DFT results

Compound; Symmetry; Case; Method; Result
AgAuSnO2; C2/c; in the unit cell of AgAuPbO2; DFT (PBEsol); "polycrystalline shear modulus in the Voigt-Reuss-Hill approximation 16.11 GPa; Young's modulus (Voigt–Reuss–Hill average) 43.25 GPa; ν (Hill average) 0.343; polycrystalline longitudinal elastic wave velocity vl 2.764 km/s; transverse acoustic velocity vT in polycrystalline form 1.352 km/s"
TaRhCoPt; Pmmm; uniaxial strain ∥ [001]: +1%; DFT-LDA; "DOS within ~0.2 eV of EF 0.746 states/eV per atom; mean magnitude of the group velocity on the Fermi surface 2.883 10⁵ m/s; spin polarization near the Fermi level -1.18 %; maximum spin magnetic moment on a single atom 0.181 μB; total energy per atom referenced to zero strain 1.250 meV per atom; uniaxial stress (tension positive) 3.152 GPa"